Computed values

Within r2SCAN+rVV10, monoclinic AuCsBr4 (P2_1/c, #14) is found to have a Bader volume averaged over Cs sites of 37.3 Å³, a Bader volume averaged over Au sites of 24.2 Å³ and a Bader volume averaged over Br sites of 36.8 Å³.
Within r2SCAN, tetragonal AlGa2La3 (P4/mmm, #123) is found to have a Bader volume averaged over La sites of 25.0 Å³, a Bader volume averaged over Ga sites of 29.0 Å³ and a Bader volume averaged over Al sites of 29.9 Å³.
Within r2SCAN, tetragonal Ni2ScGe2 (P4/nmm, #129) is found to have a Bader volume averaged over Sc sites of 11.5 Å³, a Bader volume averaged over Ni sites of 14.2 Å³ and a Bader volume averaged over Ge sites of 16.9 Å³.
Within r2SCAN, monoclinic Ga8Zn3Sr3 (C2/m, #12) is found to have a Bader volume averaged over Sr sites of 18.5 Å³, a Bader volume averaged over Zn sites of 19.5 Å³ and a Bader volume averaged over Ga sites of 21.9 Å³.
tetragonal RhRuSrSb2 (I-4m2, #119) was studied in r2SCAN, where its Bader volume averaged over Sr sites equals 19.4 Å³, its Bader volume averaged over Ru sites equals 21.0 Å³, its Bader volume averaged over Rh sites equals 21.0 Å³ and its Bader volume averaged over Sb sites equals 26.2 Å³.
GeAsSe (Pnna) was studied in r2SCAN+rVV10, where its Bader volume averaged over Ge sites equals 17.3 Å³, its Bader volume averaged over As sites equals 26.9 Å³ and its Bader volume averaged over Se sites equals 32.9 Å³.
cubic MgLiNaGe (F-43m, #216) was studied in r2SCAN, where its Bader volume averaged over Na sites equals 9.2 Å³, its Bader volume averaged over Li sites equals 4.0 Å³, its Bader volume averaged over Mg sites equals 8.6 Å³ and its Bader volume averaged over Ge sites equals 52.0 Å³.
monoclinic Rh6MgB5 (C2/m, #12) was studied in r2SCAN, where its Bader volume averaged over Mg sites equals 6.0 Å³, its Bader volume averaged over Rh sites equals 16.2 Å³ and its Bader volume averaged over B sites equals 7.9 Å³.
Within r2SCAN, monoclinic Zn3Pt2Ca4 (C2/m, #12) is found to have a Bader volume averaged over Ca sites of 17.0 Å³, a Bader volume averaged over Pt sites of 32.1 Å³ and a Bader volume averaged over Zn sites of 26.8 Å³.
C8HCsN4O2 (P-1) was studied in r2SCAN+rVV10, where its Bader volume averaged over Cs sites equals 37.0 Å³, its Bader volume averaged over C sites equals 8.3 Å³, its Bader volume averaged over O sites equals 18.2 Å³, its Bader volume averaged over N sites equals 19.8 Å³ and its Bader volume averaged over H sites equals 2.3 Å³.
Within r2SCAN, tetragonal Hf3Ba4O10 (I4/mmm, #139) is found to have a Bader volume averaged over Ba sites of 23.1 Å³, a Bader volume averaged over Hf sites of 9.8 Å³ and a Bader volume averaged over O sites of 14.1 Å³.
monoclinic Rb2Zn3P4O14 (P2_1, #4) was studied in r2SCAN, where its Bader volume averaged over Rb sites equals 27.2 Å³, its Bader volume averaged over Zn sites equals 11.1 Å³, its Bader volume averaged over P sites equals 2.9 Å³ and its Bader volume averaged over O sites equals 17.2 Å³.